DFT results

Formula & Symmetry & Theory & Formation enthalpy [eV atom⁻¹] & measured \\
\hline
hafnium zirconium iridium hydride (Hf2Zr3Ir3H) & P63/mcm, No. 193 & r²SCAN & -0.79 & - \\
Pb3GeTe4 & R3m, No. 160 & r2SCAN+rVV10 & -0.35 & - \\
CsBrF2 & I4/mcm & r2SCAN+rVV10 & -1.91 & - \\
K2VMo5S6 & Pm & r2SCAN+rVV10 & -0.95 & - \\
Nb2BeBP & P-6m2, No. 187 & r²SCAN & -0.87 & - \\
Pt-Cu-In compound Pt2CuIn & P4/mmm, No. 123 & r²SCAN & -0.36 & - \\
magnesium zinc telluride (Mg3ZnTe4) & I-42m, No. 121 & r2SCAN+rVV10 & -0.89 & - \\
rhenium carbide (ReC) & P-6m2, No. 187 & r²SCAN & 0.19 & - \\
yttrium aluminum silicide (Y2AlSi3) & P6/mmm, No. 191 & PBEsol & -0.62 & - \\
niobium molybdenum oxide (Nb2MoO3) & P4/mmm, No. 123 & r²SCAN & -1.97 & - \\
KLi3O2 & I4/mmm & PBE & -1.49 & - \\
lithium oxide (Li2O2) & P-1, No. 2 & r²SCAN & -1.50 & Li2O2 (P63/mmc): formation enthalpy -634.3 kJ/mol (298.15 K) \\